DFT results

| crystal | symmetry | method | remark | logarithmic volume derivative of the magnetic moment | bulk modulus −V(∂P/∂V) [GPa] |
|---|---|---|---|---|---|
| rhombohedral copper manganese chromium selenide CuMn3Cr8Se16 | R3m | r2SCAN meta-GGA | - | 0.37 | 75.7 |
| tetragonal barium chromium carbide BaCrC | P4/nmm | r²SCAN+rVV10 | - | 0.84 | 41.8 |
| rhombohedral rhodium zirconium sulfide RhZr3S6 | R-3 | r2SCAN meta-GGA | - | 5.08 | 73.7 |
| tetragonal scandium tin nitride Sc4Sn2N | I4/mmm | r2SCAN meta-GGA | - | 1.50 | 88.9 |
| tetragonal Sc3Ag4 intermetallic | I4/mmm | r2SCAN meta-GGA | - | -0.23 | 87.4 |
| Gd7RuI12 | R-3 | r²SCAN+rVV10 | - | 0.02 | 23.4 |
| Ba2ScInO6 | Fm-3m | r2SCAN meta-GGA | - | 0.25 | 120 |
| rhombohedral CoNi4 intermetallic | R-3m | r2SCAN meta-GGA | - | 0.67 | 220 |
| Cr2FeN | Cmcm | r2SCAN meta-GGA | - | 1.39 | 136 |
| tetragonal Ni3Pt12Cu intermetallic | P4/mmm | r2SCAN meta-GGA | - | 0.93 | 250 |
| orthorhombic lithium calcium nitride Li2Ca3N6 | Pmma | r2SCAN meta-GGA | - | 4.69 | 72.8 |
| tetragonal Ti3CrPt12 intermetallic | P4/mmm | r2SCAN meta-GGA | - | 0.45 | 249 |
| CrV3S6 | P-1 | r2SCAN meta-GGA | - | 0.68 | 68.9 |
| tetragonal YFe8Al4 intermetallic | I4/mmm | r2SCAN meta-GGA | - | 0.92 | 121 |
| Ta3VRu4 | Pmmm | r2SCAN meta-GGA | - | 1.59 | 249 |
| tetragonal gadolinium copper germanide GdCu2Ge2 | I4/mmm | r2SCAN meta-GGA | - | 0.02 | 109 |
| monoclinic Y8NiZn2 intermetallic | C2/m | r2SCAN meta-GGA | - | 1.24 | 51.1 |
| tetragonal barium lutetium oxide Ba3Lu2O7 | I4/mmm | r2SCAN meta-GGA | - | 0.26 | 102 |
| trigonal Ti6NbMo2 intermetallic | P-3m1 | r2SCAN meta-GGA | - | 2.70 | 138 |
| tetragonal Ti4MoMn5 intermetallic | P4/mmm | r2SCAN meta-GGA | - | 5.08 | 149 |
| cubic cobalt indium chromium selenide CoInCr4Se8 | F-43m | r2SCAN meta-GGA | - | 0.51 | 71.9 |
| Sc6PtBi2 | P-62m | r2SCAN meta-GGA | - | 0.45 | 75.2 |
| La4Pd2N | C2/m | r2SCAN meta-GGA | - | 2.10 | 62.3 |
| tetragonal Sc3InAl2 intermetallic | P4/mmm | r2SCAN meta-GGA | - | 0.97 | 77.9 |
| cubic Fe8La21C12Sb7 | Fm-3m | r2SCAN meta-GGA | - | 1.99 | 60.6 |
| orthorhombic NiMnGe | - | r2SCAN meta-GGA | - | 1.00 | 114 |
| monoclinic lanthanum cobalt germanide La3Co2Ge4 | C2/m | r2SCAN meta-GGA | - | 2.49 | 73.6 |
| rhombohedral PrMg2Ni9 intermetallic | R-3m | r2SCAN meta-GGA | 4f moments left out | 1.36 | 142 |
| hexagonal CoIn8 intermetallic | P-62m | r2SCAN meta-GGA | - | 12.3 | 48.5 |
| CuFeO | P4/nmm | r2SCAN meta-GGA | - | 0.11 | 174 |
| trigonal manganese iron germanide MnFeGe | P-3m1 | r2SCAN meta-GGA | - | 1.36 | 86.8 |
| monoclinic palladium fluoride Pd2F5 | C2/c | r2SCAN meta-GGA | - | -0.21 | 63.3 |